crystal  space group  case  method  remark  result
AsGa₂In₄Sb₅  P3m1  -  r²SCAN+rVV10  doubtful: it includes the strain energy of another functional's geometry  heat of formation -0.2 eV atom⁻¹
AgCl₆IrK₂  P3̄m1  +0.5% [11̄00] uniaxial strain  DFT (LDA)  -  average volume per atom 25 Å³/atom
Al6PAs5  C222  -  OFR2  -  heat of formation -0.6 eV atom⁻¹
Ba2MgTeO6  C2/m  on the lattice of Sr2MgTeO6  DFT (PBEsol)  -  theoretical band-gap energy 2.6 eV